Calculated properties

Formula; Symmetry; System; Functional; Result
wurtzite GaN; P63mc; Li on Ga's site next to interstitial Be, charge +1, spin 1/2, about Cs symmetry, nucleus: Ga with 4 N at 1.94 to 1.95 Å, 3.49 Å from the atom with the most spin; DD-PBE0 on HSE06 geometries; "⁶⁹Ga quadrupole coupling constant -2.28 MHz; integrated spin magnetization in the atom's Voronoi volume -0.002 electrons"
monoclinic gallium sesquioxide; -; Fe–Li defect pair (FeGa–LiGa), charge -1, spin 2, on the Ga site with 4 O at a mean 1.84 Å and the Ga site with 6 O at a mean 2.00 Å, about C1 symmetry, nucleus: Ga with 6 O at 1.93 to 2.07 Å, 3.03 Å from the atom with the most spin; HSE06; "⁶⁹Ga quadrupole coupling constant 19.2 MHz; η 0.12; integrated spin magnetization in the atom's Voronoi volume 0.007 electrons; l = 0 projected spin population in the atom's PAW sphere 0.003 electrons; integrated p spin density inside the atomic PAW sphere 0.005 electrons; atomic d spin population ρ_d (PAW sphere) 0.002 electrons"